First-principles data

r²SCAN run on Y2Cu3Zn5 (space group No. 115) finished: bandwidth of hyperbolic dispersion = 0.00 eV, absorptive part ε2 of the interband dielectric function averaged from 800 to 2500 nm = 44
r²SCAN run on Cu5Zn (space group No. 12) finished: bandwidth of hyperbolic dispersion = 0.00 eV, absorptive part ε2 of the interband dielectric function averaged from 800 to 2500 nm = 8.8